compound  symmetry  case  functional  result
Sc<sub>3</sub>AsTe<sub>3</sub> (100)  I4<sub>1</sub>32  -  DFT (r2SCAN)  surface formation energy 0.44 J m⁻²
YIn3N4  Cm  temperature: 300, mass of: N, mass: 23.1  Boltzmann equation in r2SCAN, with N's mass set to 23.1  orientation-averaged phonon thermal conductivity at 300 K from the Boltzmann transport equation using r²SCAN and a modified mass for one element 41.55 W m⁻¹ K⁻¹; lattice thermal conductivity along the most conductive direction at 300 K (BTE, r2SCAN, atomic mass of one element changed) 48.32 W m⁻¹ K⁻¹; lattice thermal conductivity along the least conductive direction at 300 K (BTE, r2SCAN, one element's atomic mass modified) 35.34 W m⁻¹ K⁻¹; κ<sub>L</sub>,max/κ<sub>L</sub>,min at 300 K (r²SCAN, BTE, mass of one element modified) 1.37; mean phonon thermal conductivity of the isotopically pure crystal at 300 K from the Boltzmann transport equation in r2SCAN, with the mass of one element altered 41.71 W m⁻¹ K⁻¹; average phonon linewidth-to-frequency ratio at 300 K from the r2SCAN Boltzmann transport equation with the mass of one element modified 0.40 %